DFT results

Q: What does DFT (PBEsol) give for a neutral S vacancy (V_S) (site 3 of 3) in PtS7SeSn3 in R3m (24 atoms per supercell, pure elements as reference)?
A: The formation energy E_f is 1.92 eV.

Q: What does hybrid DFT (HSE06) give for the (110) surface of zinc-blende AlP in F-43m (5.8 Å film)?
A: The electron affinity is 5.02 eV.

Q: What does r2SCAN+rVV10 give for the (010) surface of Ga3AlN3P in Cm (8.3 Å film)?
A: The specific surface energy is 1.08 J/m².

Task: estimate the DFT (PBEsol) result for a substitutional Se impurity at the As site (Se_As) in pyrite-type As2Si (1 out of 16).
Answer: substitution energy -0.13 eV